We ran HISS on a C dangling bond (backed by three Si, a C adatom over a second-layer C) with N in place of the C near the interface of SiO2 on the polar faces of 4H-SiC (0.4 Å into the amorphous SiO2 from interface 1, the Si face (0001) of 4H-SiC against SiO2) (remark: one site in one model; one charge is only metastable; includes a wider rearrangement of the stack; the same calculation in HSE06 missed its lab check) and found that its transition level above valence band of 4H-SiC (-1/-2) is 3.73 eV.